KCuVCl$_5$ in C2/c, no. 15 by HSE => highest V on-site moment magnitude within atom-centered spheres 1.78 μ_B
Sr$_2$Hf$_3$O$_8$ in C2/m, no. 12, niobium replacing hafnium, Wyckoff site 4h, x = 0, y = 0.26, z = 0.5, growth conditions giving the lowest defect formation energy by r²SCAN with HSE06 band edges => defect formation energy E^f for a mid-gap Fermi level -0.82 eV